Computed values

| Formula | Case | Method | Remark | Result |
|---|---|---|---|---|
| aqueous cleavage of the Si-N bond of Si(OSi(OH)3)(OH)2-NHSiH3 (a cluster model of nitride with silica on it) by HO2⁻ (keeping its O-O bond) | 3 extra explicit H2O, [etchant] = 1 M, associative pathway | ωB97M-V/C-PCM//B3LYP-D4 | this method missed its lab check | ΔG_RC relative to isolated reactants (T = 25 °C) -29.2 kJ/mol; first transition-state free energy referenced to the reactants at infinite separation (silicon–oxygen bond formation, 25 °C) -0.1 kJ/mol; relative free energy ΔG of the adduct IM1 at 25 °C (separated reactants taken as zero) -17.4 kJ/mol; ΔG of TS2 vs. separated reactants (H transfer, 25 °C) 13.4 kJ/mol; second-intermediate free energy referenced to the free reactants (adduct, 25 °C) -9.6 kJ/mol; TS3 free energy vs. free reactants (Si-N bond rupture, 25 °C) -6.2 kJ/mol |
| the aqueous cleavage of the Ti-O bond of Ti(OH)3-OTi(OH)3 (a cluster model of TiO2) by water | 2 further explicit waters, in pure water, hydrolysis | LC-ωPBE-D3(BJ)/SMD//B3LYP-D4 | this method missed its lab check; includes the metal's uptake of water; the metal may hold too few waters; forms with a further bridge, which can be much lower, were left out | ΔG_RC relative to isolated reactants (T = 25 °C) 12.5 kJ/mol; ΔG_TS relative to the free reactants for Ti–O bond scission at 25 °C 49.4 kJ/mol; G_rel of the product complex (25 °C, reference: infinitely separated reactants) 39.8 kJ/mol |
| aqueous reaction in which H2O2 combined with HF oxidizes the silicon–silicon bond of SiF3-SiH3 (a molecular model of silicon) | multi-step oxidation pathway, 3 extra explicit waters, 1 mol L⁻¹ pre-associated etchant | DLPNO-CCSD(T)/CBS//B3LYP-D4 plus ωB97M-V/SMD solvation | this method missed its lab check | ΔG_RC relative to isolated reactants (T = 25 °C) 32.9 kJ/mol; Gibbs free energy of the first transition state (Si-O bond formation and 2 H transfers) relative to the separated reactants at 25 °C 49.4 kJ/mol; Gibbs free energy of the intermediate (adduct) relative to the separated reactants at 25 °C 43.9 kJ/mol; Gibbs energy of the second transition state relative to the separated reactants (2 Si-O bonds form, Si-Si breaks, O-O breaks and H transfer, 25 °C) 65.3 kJ/mol; G_rel of the product complex (25 °C, reference: infinitely separated reactants) -554.6 kJ/mol |
| NH3-aided aqueous reaction of water with the SiGe model cluster SiH(OH)2-GeH3 that breaks the Si–Ge bond | 3 extra explicit H2O, [etchant] = 1 M, associative pathway | ωB97M-V/C-PCM//B3LYP-D4 | this method missed its lab check | ΔG_RC relative to isolated reactants (T = 25 °C) 19.6 kJ/mol; relative Gibbs energy of TS1 (Si-O bond forming and H transfer, 25 °C, separated reactants taken as zero) 52.4 kJ/mol; relative free energy ΔG of the adduct IM1 at 25 °C (separated reactants taken as zero) 41.6 kJ/mol; G(INT2) − G(separated reactants) at 25 °C (bond broken, new group on the center) -7.7 kJ/mol; ΔG(separated reactants → H-transfer TS3) at 25 °C 10.7 kJ/mol; G_rel of the product complex (25 °C, reference: infinitely separated reactants) -64.5 kJ/mol |
| the aqueous cleavage of the Si-O bond of Si(OSiH3)(OH)2-OSiH3 (a cluster model of SiO2) by water | 4 further explicit waters, in pure water, associative path | ωB97M-V/SMD//B3LYP-D4 | this method missed its lab check | ΔG_RC relative to isolated reactants (T = 25 °C) 13.2 kJ/mol; first transition-state free energy referenced to the reactants at infinite separation (silicon–oxygen bond formation, 25 °C) 56.6 kJ/mol; relative free energy ΔG of the adduct IM1 at 25 °C (separated reactants taken as zero) 55.1 kJ/mol; ΔG‡ of TS2 (2 H transfers) measured from the separated reactants at 25 °C 81.1 kJ/mol; second-intermediate free energy referenced to the free reactants (adduct, 25 °C) 80.7 kJ/mol; ΔG(INT3, adduct) vs. separated reactants at 25 °C 70.1 kJ/mol |
| aqueous cleavage of the Si-C bond of Si(OH)-CH2 at a corner of the cage Si4(CH2)6, whose other corners bear H (a cluster model of SiC) by acid hydrolysis with H3O⁺ | 3 more waters included explicitly, 1 mol dm⁻³ etchant, proceeds dissociatively | LC-ωPBE-D3(BJ)/SMD//B3LYP-D4 | this method missed its lab check; probably too high, as the hydronium must stay beside the bond | ΔG_RC relative to isolated reactants (T = 25 °C) 28.3 kJ/mol; Gibbs energy of the first transition state relative to the separated reactants (Si-C breaks and 3 H transfers, 25 °C) 160.0 kJ/mol; ΔG(separated reactants → intermediate) for bond cleavage without replacement at 25 °C 79.2 kJ/mol; G_rel of the product complex (25 °C, reference: infinitely separated reactants) -32.4 kJ/mol |
| the aqueous cleavage of the Si-P bond of SiF3-PH2 (a cluster model of phosphorus-doped silicon) by HF2⁻ | 3 further explicit waters, etchant at 1 mol/L, associative path | ωB97M-V/SMD//B3LYP-D4 | this method missed its lab check | ΔG_RC relative to isolated reactants (T = 25 °C) 33.3 kJ/mol; relative free energy ΔG of the adduct IM1 at 25 °C (separated reactants taken as zero) -15.9 kJ/mol; ΔG(TS2, Si–F formation + H transfer) vs. separated reactants at 25 °C 6.0 kJ/mol; second-intermediate free energy referenced to the free reactants (adduct, 25 °C) -11.7 kJ/mol; G_rel of the 3rd TS (2 H transfers, T = 25 °C, separated reactants as reference) -4.2 kJ/mol; ΔG(INT3, adduct) vs. separated reactants at 25 °C -98.7 kJ/mol |
| Si(GeH3)(OH)2–GeH3 + H2O (aqueous Si–Ge cleavage, SiGe cluster model) | 6 additional explicit water molecules, pure water, associative mechanism | LC-ωPBE-D3(BJ)/SMD//B3LYP-D4 | this method missed its lab check | ΔG_RC relative to isolated reactants (T = 25 °C) 11.6 kJ/mol; first transition-state free energy referenced to the reactants at infinite separation (silicon–oxygen bond formation, 25 °C) 63.4 kJ/mol; relative free energy ΔG of the adduct IM1 at 25 °C (separated reactants taken as zero) 56.5 kJ/mol; free energy of the second transition state (Si–Ge bond breaking and hydrogen transfer) with respect to the isolated reactants at 25 °C 84.2 kJ/mol; G(INT2) − G(separated reactants) at 25 °C (bond broken, new group on the center) 60.2 kJ/mol; G_rel of the product complex (25 °C, reference: infinitely separated reactants) -79.2 kJ/mol |
| the aqueous oxidation of the Si-Ge bond of Si(GeH3)3-GeH3 (a cluster model of SiGe) by H2SO5 | 3 further explicit waters, etchant at 1 mol/L, its parts already together, one-step oxidation | ωB97M-V/SMD//B3LYP-D4 | this method missed its lab check | ΔG_RC relative to isolated reactants (T = 25 °C) 31.4 kJ/mol; G_rel of the product complex (25 °C, reference: infinitely separated reactants) -390.4 kJ/mol |
| aqueous cleavage of the Si-H bond of SiH(NH2)2-H (a cluster model of hydrogen-rich nitride or polysilazane) by HF | 3 extra explicit H2O, [etchant] = 1 M, associative pathway | LC-ωPBE-D3(BJ)/SMD//B3LYP-D4 | this method missed its lab check | ΔG_RC relative to isolated reactants (T = 25 °C) 4.7 kJ/mol; first transition-state free energy referenced to the reactants at infinite separation (silicon–fluorine bond formation, 25 °C) 17.5 kJ/mol; relative free energy ΔG of the adduct IM1 at 25 °C (separated reactants taken as zero) -49.2 kJ/mol; G_rel of TS2 (Si–O forming, 2 × H transfer, 25 °C, zero at isolated reactants) 19.1 kJ/mol; second-intermediate free energy referenced to the free reactants (adduct, 25 °C) -70.8 kJ/mol; relative Gibbs energy of transition state 3 (separated reactants = 0), Si–H bond cleavage and H transfer, 25 °C 16.3 kJ/mol |
| the aqueous cleavage of the Ge-Ge bond of Ge(GeH3)(OH)2-GeH3 (a cluster model of germanium) by F⁻ | no further explicit waters, etchant at 1 mol/L, associative path | ωB97M-V/C-PCM//B3LYP-D4 | this method missed its lab check; with so few waters the separated reactants lie too high, so the etchant seems too reactive | ΔG_RC relative to isolated reactants (T = 25 °C) -24.8 kJ/mol; first transition-state free energy referenced to the reactants at infinite separation (germanium–fluorine bond formation, 25 °C) -14.5 kJ/mol; relative free energy ΔG of the adduct IM1 at 25 °C (separated reactants taken as zero) -32.2 kJ/mol; relative Gibbs energy of TS2 (Ge-Ge cleavage, 25 °C, separated reactants = 0) 12.6 kJ/mol; G(INT2) − G(separated reactants) at 25 °C (bond broken, new group on the center) 9.6 kJ/mol; ΔG(separated reactants → H-transfer TS3) at 25 °C 41.5 kJ/mol |
| reaction of aqueous HF2⁻ and NH4⁺ with Si(OSiH3)2(SiH3)-H that breaks its Si-H bond (a cluster representing the native oxide on silicon) | with 3 extra water molecules treated explicitly, 1 mol L⁻¹ preassembled etchant, via an associative pathway | LC-ωPBE-D3(BJ)/SMD//B3LYP-D4 | this method missed its lab check | ΔG_RC relative to isolated reactants (T = 25 °C) 34.7 kJ/mol; first transition-state free energy referenced to the reactants at infinite separation (silicon–fluorine bond formation, 25 °C) 53.1 kJ/mol; Gibbs free energy of the intermediate (adduct) relative to the separated reactants at 25 °C 38.4 kJ/mol; ΔG(separated reactants → TS2) for Si–H bond cleavage with transfer of H at 25 °C 66.4 kJ/mol; G_rel of the product complex (25 °C, reference: infinitely separated reactants) -79.9 kJ/mol |
| H3O⁺-promoted hydrolysis of the Si–N bond of the Si3N4 model cluster Si(NH2)3-NH2 in water | 1 extra explicit H2O, 1 M etchant, associative mechanism | LC-ωPBE-D3(BJ)/SMD//B3LYP-D4 | this method missed its lab check; with so few waters the separated reactants lie too high, so the etchant seems too reactive | ΔG_RC relative to isolated reactants (T = 25 °C) -53.8 kJ/mol; first transition-state free energy referenced to the reactants at infinite separation (silicon–oxygen bond formation, 25 °C) -26.4 kJ/mol; relative free energy ΔG of the adduct IM1 at 25 °C (separated reactants taken as zero) -34.7 kJ/mol; ΔG‡ of TS2 (2 H transfers) measured from the separated reactants at 25 °C -27.6 kJ/mol; second-intermediate free energy referenced to the free reactants (adduct, 25 °C) -119.2 kJ/mol; TS3 free energy vs. free reactants (Si-N bond rupture, 25 °C) -80.8 kJ/mol |
| the aqueous cleavage of the Si-O bond of Si(OH)2F-OSi(OH)3 (a cluster model of SiO2) by water | 6 further explicit waters, in pure water, associative path | LC-ωPBE-D3(BJ)/SMD//B3LYP-D4 | this method missed its lab check | ΔG_RC relative to isolated reactants (T = 25 °C) -1.9 kJ/mol; first transition-state free energy referenced to the reactants at infinite separation (silicon–oxygen bond formation, 25 °C) 27.9 kJ/mol; relative free energy ΔG of the adduct IM1 at 25 °C (separated reactants taken as zero) 23.6 kJ/mol; second-intermediate free energy referenced to the free reactants (adduct, 25 °C) 35.7 kJ/mol; ΔG(separated reactants → H-transfer TS3) at 25 °C 39.4 kJ/mol; ΔG(INT3, adduct) vs. separated reactants at 25 °C 40.8 kJ/mol |
| aqueous etch step in which H3PO4 plus H3O⁺ breaks the Si-O bond of Si(OH)3-OH | with 3 extra water molecules treated explicitly, 1 mol L⁻¹ preassembled etchant, via an associative pathway | ωB97M-V/SMD//B3LYP-D4 | this method missed its lab check | ΔG_RC relative to isolated reactants (T = 25 °C) 24.3 kJ/mol; first transition-state free energy referenced to the reactants at infinite separation (silicon–oxygen bond formation, 25 °C) 48.9 kJ/mol; Gibbs free energy of the intermediate (adduct) relative to the separated reactants at 25 °C 35.9 kJ/mol; ΔG of TS2 vs. separated reactants (Si–O cleavage, 25 °C) 56.3 kJ/mol; G_rel of the product complex (25 °C, reference: infinitely separated reactants) 23.4 kJ/mol |
| Si–O bond cleavage in Si(OH)2F-OSi(OH)3 (a cluster model of SiO2) by HF in aqueous solution | no added explicit waters, c(etchant) = 1 mol dm⁻³, via an associative pathway | PBE0-D3(BJ)/SMD//B3LYP-D4 | this method missed its lab check | ΔG_RC relative to isolated reactants (T = 25 °C) -0.6 kJ/mol; relative Gibbs energy of TS1 (Si-F bond forming and H transfer, 25 °C, separated reactants taken as zero) 91.7 kJ/mol; Gibbs free energy of the intermediate (adduct) relative to the separated reactants at 25 °C 3.0 kJ/mol; free energy of the second transition state (Si–O bond breaking and hydrogen transfer) with respect to the isolated reactants at 25 °C 91.3 kJ/mol; G_rel of the product complex (25 °C, reference: infinitely separated reactants) -10.5 kJ/mol |
| B–O bond scission by HF(aq) in the B(OH)2-OSi(OH)3 cluster model of borosilicate glass | 4 extra explicit H2O, [etchant] = 1 M, associative pathway | ωB97M-V/C-PCM//B3LYP-D4 | this method missed its lab check | ΔG_RC relative to isolated reactants (T = 25 °C) 29.6 kJ/mol; first transition-state free energy referenced to the reactants at infinite separation (boron–fluorine bond formation, 25 °C) 56.7 kJ/mol; relative free energy ΔG of the adduct IM1 at 25 °C (separated reactants taken as zero) 28.1 kJ/mol; ΔG of TS2 vs. separated reactants (H transfer, 25 °C) 41.5 kJ/mol; second-intermediate free energy referenced to the free reactants (adduct, 25 °C) 33.6 kJ/mol; TS3 free energy vs. free reactants (B-O bond rupture, 25 °C) 38.1 kJ/mol |
| cleavage of the Ge–O bond of the germanium silicate cluster model GeF3-OSi(OH)3 by OH⁻ in water | 3 extra explicit H2O, [etchant] = 1 M, associative pathway | PBE0-D3(BJ)/SMD//B3LYP-D4 | this method missed its lab check | ΔG_RC relative to isolated reactants (T = 25 °C) -30.0 kJ/mol; relative free energy ΔG of the adduct IM1 at 25 °C (separated reactants taken as zero) -62.9 kJ/mol; second-intermediate free energy referenced to the free reactants (adduct, 25 °C) -130.4 kJ/mol; G_rel of the 3rd TS (Ge-O bond-forming step, T = 25 °C, zero at separated reactants) -104.1 kJ/mol; ΔG(INT3, adduct) vs. separated reactants at 25 °C -117.7 kJ/mol; ΔG(INT4) vs. separated reactants (adduct, 25 °C) -89.8 kJ/mol |
| aqueous OH⁻ etching of the ring Si–Si bond SiH(OH)-SiH2 in SiH(OH)(SiH2)5, a cluster model of a-Si | 3 extra explicit H2O, [etchant] = 1 M, associative pathway | ωB97M-V/C-PCM//B3LYP-D4 | this method missed its lab check | ΔG_RC relative to isolated reactants (T = 25 °C) -14.8 kJ/mol; first transition-state free energy referenced to the reactants at infinite separation (silicon–oxygen bond formation, 25 °C) 32.3 kJ/mol; relative free energy ΔG of the adduct IM1 at 25 °C (separated reactants taken as zero) 1.9 kJ/mol; relative Gibbs energy of TS2 (Si-Si cleavage, 25 °C, separated reactants = 0) 3.2 kJ/mol; G(INT2) − G(separated reactants) at 25 °C (bond broken, new group on the center) -24.3 kJ/mol; ΔG(separated reactants → H-transfer TS3) at 25 °C -12.3 kJ/mol |
| the aqueous cleavage of the Si-C bond of SiF3-CH2SiH3 (a cluster model of SiC or SiCO) by water (helped by ethylenediamine) | 3 further explicit waters, etchant at 1 mol/L, associative path | PBE0-D3(BJ)/SMD//B3LYP-D4 | this method missed its lab check | ΔG_RC relative to isolated reactants (T = 25 °C) 27.2 kJ/mol; relative Gibbs energy of TS1 (Si-O bond forming and H transfer, 25 °C, separated reactants taken as zero) 34.0 kJ/mol; relative free energy ΔG of the adduct IM1 at 25 °C (separated reactants taken as zero) -26.6 kJ/mol; ΔG(TS2, Si–O formation + H transfer) vs. separated reactants at 25 °C 21.2 kJ/mol; second-intermediate free energy referenced to the free reactants (adduct, 25 °C) 11.4 kJ/mol; ΔG_TS3 (relative to separated reactants, Si-C breaking, H transfer, T = 25 °C) 106.7 kJ/mol |
| Ge-Ge bond cleavage by HF in the germanium cluster model GeH2(GeH3)-GeH3 in water | 1 M etchant, +2 explicit H2O, direct reaction, no adduct formed | ωB97M-V/SMD//B3LYP-D4 | this method missed its lab check | ΔG_RC relative to isolated reactants (T = 25 °C) 25.7 kJ/mol; relative free energy of the TS (Ge-F formation, Ge-Ge cleavage and 3 H transfers, separated reactants = 0, 25 °C) 173.1 kJ/mol; G_rel of the product complex (25 °C, reference: infinitely separated reactants) 27.8 kJ/mol |
| the aqueous oxidation of the Si-Si bond of SiH2(OH)-SiH3 (a cluster model of silicon) by H2O2 with F⁻ | 3 further explicit waters, etchant at 1 mol/L, its parts already together, multistep oxidation | r2SCAN-D4/SMD//B3LYP-D4 | this method missed its lab check | ΔG_RC relative to isolated reactants (T = 25 °C) 6.5 kJ/mol; relative free energy ΔG of the adduct IM1 at 25 °C (separated reactants taken as zero) 36.5 kJ/mol; ΔG‡ of TS2 (2 H transfers) measured from the separated reactants at 25 °C 37.5 kJ/mol; second-intermediate free energy referenced to the free reactants (adduct, 25 °C) 36.0 kJ/mol; G_rel(TS3) referenced to separated reactants, Si-O bond making, Si-Si and O-O bond breaking plus H transfer, 25 °C 23.0 kJ/mol; G_rel of the product complex (25 °C, reference: infinitely separated reactants) -513.7 kJ/mol |
| aqueous cleavage of the Ga-N bond of Ga(NH2)2(NH3)-NHGa(NH2)2(NH3) (a cluster model of GaN) by H2O2 (keeping its O-O bond) | 1 M etchant, 3 more waters treated explicitly, bond from the metal to the incoming group forms first | PBE0-D3(BJ)/SMD//B3LYP-D4 | this method missed its lab check; includes the metal's uptake of water; the metal may hold too few waters; forms with a further bridge, which can be much lower, were left out | ΔG_RC relative to isolated reactants (T = 25 °C) -119.5 kJ/mol; first transition-state free energy referenced to the reactants at infinite separation (gallium–oxygen bond formation, 25 °C) -84.8 kJ/mol; Gibbs free energy change from the separated reactants to the bond-intact intermediate bearing a new non-water ligand on the metal center at 25 °C -114.6 kJ/mol; ΔG of TS2 vs. separated reactants (Ga–N cleavage, 25 °C) -79.7 kJ/mol; G_rel of the product complex (25 °C, reference: infinitely separated reactants) -119.2 kJ/mol |
| SiF3–N(CH3)2 + H3O⁺(aq) (Si–N acid hydrolysis, SiCN cluster model) | 3 extra explicit H2O, [etchant] = 1 M, associative pathway | PBE0-D3(BJ)/SMD//B3LYP-D4 | this method missed its lab check | ΔG_RC relative to isolated reactants (T = 25 °C) 34.6 kJ/mol; relative Gibbs energy of TS1 (Si-O bond forming and H transfer, 25 °C, separated reactants taken as zero) 49.2 kJ/mol; Gibbs free energy of the intermediate (adduct) relative to the separated reactants at 25 °C -32.9 kJ/mol; free energy of the second transition state (Si–N bond breaking and hydrogen transfer) with respect to the isolated reactants at 25 °C 13.5 kJ/mol; G_rel of the product complex (25 °C, reference: infinitely separated reactants) -83.1 kJ/mol |